compound  symmetry  case  functional  result  observed
triclinic PdPt7In4  P-1, triclinic  -  HSE  heat of formation -0.60 eV/atom  -
trigonal SrSnF6  P312, trigonal  -  SevenNet-l3i5 (machine-learned potential)  wavenumber of the lowest-lying optical phonon at the Brillouin zone centre (negative if imaginary) 58.78 cm-1  -
rhombohedral ZnSnSe3  R-3, rhombohedral  -  SevenNet-0 (machine-learned potential)  bulk modulus K 17 GPa  -
Cu3Au-type NbIr3  -  -  DFT-LDA  electronic density of states near the Fermi level (within about 0.2 eV) 0.390 states/eV per atom; mean Fermi velocity ⟨vF⟩ 6.276 10⁵ m/s  -
Ta2V2WRu  P4mm  -  HSE  mean atomic volume 15.1 A^3/atom  -
monoclinic MoAs2  C2/m, monoclinic  under +6.75% shear between [001] and [010]  AM05  calculated E_gap 0.00 eV  unstrained MoAs2 (C2/m): band gap = 0 eV (a metal, no gap)
rhombohedral Ag4LiI5  R-3m, rhombohedral  -  GGA-PBEsol  mean atomic volume 26.7 A^3/atom  -
monoclinic HfTi5Mo2Ga4  C2/m, monoclinic  -  r2SCAN+SOC  electronic density of states near the Fermi level (within about 0.4 eV) 0.523 states/eV per atom; energy of mixing ΔE_mix (reference states: Ti3MoGa2 and Hf3MoGa2, both in space group Cmmm) 30.99 meV atom⁻¹  -
monoclinic Ba4AsSe2Cl  P2/m, monoclinic  -  PET-MAD-S 1.6+D3(BJ) (machine-learned potential)  heat of formation -2.24 eV/atom  -
trigonal Rh2In2Sn  P-3m1, trigonal  -3% (0001) biaxial strain  HSE  calculated E_gap 0.00 eV  -
tetragonal MgZn3Zr4Rh4  I4mm, tetragonal  -1.6% uniaxial deformation along [001]  optB88-vdW  calculated E_gap 0.00 eV  -
tetragonal CsRbCaCl4  I4mm, tetragonal  -  r²SCAN  a-axis lattice constant 5.353 angstrom; cell parameter along the c axis 16.94 angstrom; mass density 2.738 g/cc; ⟨dNN⟩ 2.879 angstrom; shortest center-to-vertex distance in the Rb coordination polyhedron 3.332 angstrom; d_max from Rb to its first coordination shell 3.797 angstrom  -
rhombohedral Ga4AlP2As3  R3m, rhombohedral  -1.5% (0001) biaxial strain  r²SCAN  strain energy per atom 5.861 meV atom⁻¹; average in-plane normal stress (+ tensile, − compressive) -2.947 GPa  -
MgGeO3 ilmenite  -  +1.5% (10-10) biaxial strain  r²SCAN  wavenumber of the lowest-lying optical phonon at the Brillouin zone centre (negative if imaginary) 197.2 cm-1  -
tetragonal TiCo4Al3  I4/mmm, tetragonal  -  EAM (force field)  wavenumber of the lowest-lying optical phonon at the Brillouin zone centre (negative if imaginary) 97.30 cm-1  -
Ta2WMo  P4/mmm  -  PET-OMAD-S (machine-learned potential)  mean atomic volume 16.4 A^3/atom  -